Calculated properties

1. Li3P (Pm-3n): revTPSS computed smallest direct gap 1.181 eV
2. tetragonal MgCdPt2In2 (P-4m2): MGGAC density of states within about 0.4 eV of the Fermi level 0.415 states/eV per atom
3. monoclinic Pt2SSe3 (Cm): HSE06+D3(BJ) density of states within about 0.2 eV of the Fermi level 0.113 states/eV per atom
4. monoclinic Cd5ZnS5Te (Cm): HSE volume 23.7 Å³/atom